crystal  space group  method  electronic DOS at the Fermi energy [per eV per atom]
tetragonal ScTiAl2  P4/mmm, No. 123  r2SCAN meta-GGA  0.78
orthorhombic BaRuZn3  Imma, No. 74  r2SCAN meta-GGA  0.32
orthorhombic Hf4AuC2  Cmcm, No. 63  r2SCAN meta-GGA  0.38
orthorhombic La2PdPtGe4  Amm2, No. 38  r2SCAN meta-GGA  0.33
tetragonal VMoRu  P4/nmm, No. 129  r2SCAN meta-GGA  0.66
rhombohedral Ba3La3YSe8  R-3m, No. 166  r²SCAN+rVV10  0.33
BaCaAgZn  Amm2  r2SCAN meta-GGA  0.71
tetragonal Sc2MgCrC  P4/mmm, No. 123  r2SCAN meta-GGA  0.30